Simulation summary

PbMnF6 in Fm-3m, no. 225; DFT-r2SCAN; density 4.12 g/cc; formation energy ΔE_cp relative to the most competing phases 44 meV per atom; cohesive energy (E_coh) 4.06 eV per atom